DFT results

Crystal; Symmetry; Method; Compression modulus [GPa]
Ta₇Bi; No. 200; DFT (r2SCAN); 193
Li₅MgSbTe₂; No. 164; r²SCAN+rVV10; 31
Mg2MnAl3; Cmcm; DFT (r2SCAN); 71
V₅O₆; No. 151; DFT (r2SCAN); 178